DFT results

LiSr2NSe in P4/mmm, No. 123 by CAM-B3LYP → onset of strong absorption (10 per μm) 5.557 eV, reflectance at 589 nm 11.79 %, refractive index at 589 nm 2.046, extinction coefficient at 589 nm 0.000, refractive index at 193 nm 2.629, extinction coefficient at 193 nm 0.614
Ti3NbPdPt in I4/mmm, No. 139 by PET-OMAD-S (machine-learned potential) → volume 15.7 Å³ per atom
Au2S in Pn-3m, No. 224, uniaxial strain ∥ [111]: +0.8% by PBEsol → energy relative to the unstrained cell 0.055 meV/atom, uniaxial stress, positive in tension 0.086 GPa
AlSiS in R-3m, No. 166, +0.75% biaxial strain parallel to (0001) by r2SCAN+D3(BJ) → computed band gap 1.29 eV